Calculated properties

Within r²SCAN+U, Cr₂MoO₆ [P-42₁m] is found to have a largest atomic moment of 2.31 μB, a magnetisation of 0.76 T, a size of the spin polarisation at Fermi level of 100 % and a lead of parallel spins over the best other order of 10 meV per magnetic atom.
Within r²SCAN, Cu12Si [Im-3] is found to have a volume of 11.8 Å³ per atom.